Within r²SCAN, the (100) face of thorium digermanide (space group Cmmm) (8.0 Å thick film) is found to have a γ_surf of 1.11 J/m2.

Within PBEsol, the (100) face of GaAl₄P₅ (space group I4̄) (13.1 Å thick film) (remark: doubtful: it includes the strain energy of another functional's geometry) is found to have a γ_surf of 1.61 J/m2.

Within LDA, the (110) face of CsCl-type LaHg (space group Pm3̄m) (13.8 Å thick film) (remark: doubtful: it includes the strain energy of another functional's geometry) is found to have a γ_surf of 0.86 J/m2.

The (110) face of Ta₃Ti (space group Fm3̄m) (4.7 Å thick film) was studied in optB88-vdW (remark: doubtful: it includes the strain energy of another functional's geometry), where its γ_surf equals 2.40 J/m2.

Within CHGNet 0.3.0 (machine-learned potential), the (112̄0) face of InGaSbAs (space group P3m1) (4.4 Å thick film) is found to have a γ_surf of 0.19 J/m2.

The (112̄0) face of SrCdSnH₂ (space group P3m1) (11.9 Å thick film) was studied in LDA (remark: doubtful: it includes the strain energy of another functional's geometry), where its γ_surf equals 0.72 J/m2.

The (010) face of marcasite-type iron diselenide (space group Pnnm) (8.7 Å thick film) was studied in PBE (remark: doubtful), where its γ_surf equals 0.94 J/m2.

The (112̄0) face of Cr₂NCl (space group P3m1) (7.8 Å thick film) was studied in PET-OMat-S (machine-learned potential), where its γ_surf equals 0.60 J/m2.

The (100) surface of γ-TiCu (space group P4/nmm) (9.2 Å film) was studied in PET-OMAD-S (machine-learned potential), where its γ_surf equals 2.28 J/m2.

Within r²SCAN, the (100) face of Pd₃Ag (space group I4/mmm) (3.9 Å thick film) is found to have a γ_surf of 1.53 J/m2.

The (0001) surface of Nb3S4 (space group P63/m) (6.7 Å film) was studied in SevenNet-0 (machine-learned potential), where its γ_surf equals 0.77 J/m2.

The (010) face of dinickel silicide (space group Pnma) (5.6 Å thick film) was studied in PET-OMat-S (machine-learned potential), where its γ_surf equals 2.02 J/m2.